DFT results

With r²SCAN+rVV10, we obtain for HfZr2Ru3 (P4/mmm) (remark: doubtful: it includes the strain energy of another functional's geometry) a ΔHf of -0.79 eV atom⁻¹.
With PET-OMat-S (machine-learned potential), we obtain for WNi6Zn (P4/mmm) (+2% biaxial strain in the (001) plane) (remark: without LO-TO splitting) a highest-frequency Γ mode without LO–TO splitting of 272 cm-1.
When As2Te3 (monoclinic, C2/m) is measured, the band gap is 1.0 eV (0 K). Calculations on As2Te3 (C2/m) with PBEsol+D3 yield a theoretical energy band gap of 0.00 eV.
With DFT-HSE06, we obtain for Mg3MnSe2Te2 (R3m) (remark: not the ground state) a net spin moment of 0.62 μB per atom.
With DFT-r2SCAN, we obtain for ordered PbZn1.5Cd0.5O3 (C2) a harmonic mean of the directional hole effective masses of 0.923 m_e.
With DFT-HSE06, we obtain for ordered Co2Hf0.5Zr0.5Ge2 (Cmmm) a volume of 14.1 Å^3/atom.
With DFT-HSE06, we obtain for CuGeF6 (P-1) (-1.5% biaxial strain in the (001) plane) a volume of 12.3 Å^3/atom.
With MACE-MPA-0 (machine-learned potential), we obtain for RhCuTe4 (P2/m) (at 4 GPa) (remark: without LO-TO splitting) a highest-frequency Γ mode without LO–TO splitting of 197 cm-1.